rhombohedral In₃Al₂NSb₄ [No. 160]
functional: GGA-PBEsol
lowest optical phonon at the zone centre (negative if imaginary): 24.46 cm⁻¹

Ag2Au4In [Cm]
functional: optB86b-vdW
remark: doubtful: it includes the strain energy of another functional's geometry
energy of formation: -0.10 eV/atom

tetragonal ordered AlP₀.₄As₀.₆ [No. 119], under biaxial strain of -1% in the (110) plane
functional: PBE0
calculated smallest direct gap: 2.831 eV

tetragonal WSiO₄ [No. 109]
functional: MACE-MPA-0 (machine-learned potential)
volume: 10.2 Å³/atom

monoclinic Ti₂Ta₄N₃ [No. 8]
functional: HSE
density of states within about 0.2 eV of the Fermi level: 0.241 states/eV per atom

orthorhombic IrNiSi₂ [No. 26]
functional: r²SCAN
density: 9.723 g/cm³
mean distance to the nearest neighbour: 2.325 Å
lattice constant a: 3.291 Å
lattice constant b: 5.920 Å
lattice constant c: 5.384 Å
mean distance from the Ir site to its 6 nearest neighbours: 2.450 Å

monoclinic MgCd₅S₆ [No. 8], under biaxial strain of -2.4% in the (010) plane
functional: r²SCAN
static permittivity: 8.3

trigonal SrCa₂P₂ [No. 164]
functional: AM05
lowest optical phonon at the zone centre (negative if imaginary): 109.7 cm⁻¹

trigonal W₃MoS₄Te₄ [No. 156], under biaxial strain of -3% in the (0001) plane
functional: LDA
energy relative to the unstrained cell: 29.52 meV/atom
mean in-plane stress, positive in tension: -7.930 GPa

tetragonal YCu₂Ga₂ [No. 139]
functional: MACE-MPA-0 (machine-learned potential)
shear modulus (Hill average): 36.41 GPa
Young's modulus (Hill average): 96.17 GPa
elastic constant C11: 117.6 GPa
elastic constant C12: 64.92 GPa
elastic constant C13: 78.34 GPa
elastic constant C33: 130.8 GPa

cubic ZrV₃C₄ [No. 221], lattice fixed to that of TaV₃C₄
functional: GGA-PBEsol
mean distance to the nearest neighbour: 2.111 Å
mean distance from the Zr site to its 6 nearest neighbours: 2.111 Å

Nb4InGaC2 [P-6m2]
functional: r²SCAN
density of states within about 0.2 eV of the Fermi level: 0.433 states/eV per atom

zinc-blende gallium antimonide, +2.4% (111) biaxial strain, out-of-plane dimension fixed
functional: r²SCAN
mean distance to the nearest neighbour: 2.678 Å
shortest distance from Ga to its first shell of neighbours: 2.678 Å
longest distance from Ga to its first shell of neighbours: 2.706 Å

tetragonal Mg₄GeS₅ [No. 79]
functional: HSE
calculated smallest direct gap: 1.969 eV
hole mass (harmonic mean over directions): 0.228 m_e

tetragonal Zn₃SnTe₄ [No. 121]
functional: MGGAC
mean electron mass: 0.23 m_e

orthorhombic ZnPt₂In [No. 25]
functional: HSE
volume: 16.1 Å³/atom